DFT results

crystal; symmetry; system; theory; remark; substitution energy [eV]
rock salt InAs; -; phosphorus-for-arsenic substitution (PAs), 1 in 16; HSE; -; 0.2
rhombohedral InGaAl2O6; R-3, no. 148; titanium-for-indium substitution (TiIn), 1 in 4; GGA-PBEsol; -; -2.9
Ga5AlN3As3; P3m1; Zn substituting for Ga (site 5 of 5), 1 in 15; MACE-MPA-0 (machine-learned potential); -; 0.2
tetragonal YC2; -; sodium-for-yttrium substitution (NaY), 1 in 8; GGA-PBEsol; -; 3.1
orthorhombic InAl3PAs3; Pmm2, no. 25; magnesium-for-aluminum substitution (MgAl) (site 3 of 3), 1 in 12; LDA; -; 0.9
monoclinic CaCu2Sb2O4Se2; C2/m, no. 12; germanium-for-antimony substitution (GeSb), 1 in 8; HSE06+D3(BJ); -; 0.4
monoclinic YScMn2CSi2; Cm, no. 8; vanadium-for-manganese substitution (site 1 of 2), 1 in 8; PET-OMat-S (machine-learned potential); -; 0.2
rhombohedral NiTe; R3m, no. 160; phosphorus-for-tellurium substitution (PTe), 1 in 15; SevenNet-l3i5 (machine-learned potential); -; -0.5
trigonal Zr4V2C3N3; P3m1, no. 156; molybdenum-for-vanadium substitution (Mo_V) (next to 6 N), 1 in 6; GGA-PBEsol; -; 1.2
monoclinic Cd2SnBr6; C2/m, no. 12; aluminum-for-cadmium substitution (AlCd), 1 in 8; HSE06+D3(BJ); doubtful: a missing or small moment may come from starting with too little spin, or none; 1.3
monoclinic RbCrCl3; C2/c, no. 15; bismuth-for-chromium substitution (BiCr) (site 2 of 2), 1 in 8; GGA-PBEsol; not the ground state; 1.1
MnFe3Al4; P4/mmm; Co substituting for Fe (site 2 of 2), 1 in 12; r²SCAN; doubtful: the cells may be in different spin or electronic states, so their differences needn't come from the stated change; -1.0
monoclinic Ta4Nb4AsP7; Cm, no. 8; zirconium-for-tantalum substitution (ZrTa) (site 2 of 4), 1 in 8; r2SCAN+SOC; doubtful: it includes the strain energy of another functional's geometry; -0.5
Hf2PtSe3Te3; -; bromine-for-selenium substitution (BrSe) (site 2 of 3) in a sheet, 1 in 9; LDA; doubtful: it includes the strain energy of another functional's geometry; -1.0
HgZnSeTe; P-4m2; In substituting for Zn (next to 4 Te), 1 in 8; r2SCAN+SOC; doubtful: it includes the strain energy of another functional's geometry; 0.9
SrSnS2; Pmc21; Br substituting for S (next to 4 Sn and 2 Sr), 1 in 16; r²SCAN; doubtful: it includes the strain energy of another functional's geometry; 0.5
Mg3HgTe4; P-43m; Se substituting for Te, 1 in 16; GGA-PBEsol; -; -0.5
TiN; -; aluminum-for-titanium substitution (AlTi), 1 in 16; r²SCAN; -; 1.5
trigonal TaGe2; P3_212, no. 153; bismuth-for-germanium substitution (BiGe), 1 in 18; PET-OMat-S (machine-learned potential); -; 2.1
tetragonal CoPtNiAl3; P4/mmm, no. 123; silver-for-platinum substitution (AgPt), 1 in 8; GGA-PBEsol; -; 1.7
rhombohedral SrHgO2; R-3m, no. 166; silver-for-mercury substitution (AgHg), 1 in 7; GGA-PBEsol; -; 1.6
tetragonal Sr2MnS2F2; P-4m2, no. 115; indium-for-manganese substitution (InMn), 1 in 4; HSE; doubtful: it includes the strain energy of another functional's geometry; 2.2
rhombohedral TiSe2O6; R3, no. 146; vanadium-for-titanium substitution, 1 in 4; LDA; doubtful: it includes the strain energy of another functional's geometry; 2.7
trigonal UCu2As2; P-3m1, no. 164; phosphorus-for-arsenic substitution (PAs), 1 in 18; OFR2; doubtful: it includes the strain energy of another functional's geometry; -0.4